DFT results

BaMg3Se4 (space group Pm-3m) by PET-OMAD-S (machine-learned potential) (remark: doubtful: the cell and its end members may not have kept one structure) -> mixing energy relative to MgSe and BaSe in the Fm-3m structure 279.1 meV/atom
A15 V3Pb (space group Pm-3n) by DFT (PBEsol) -> density of electronic states g(E) within roughly 0.2 eV on either side of the Fermi level 1.498 states/eV per atom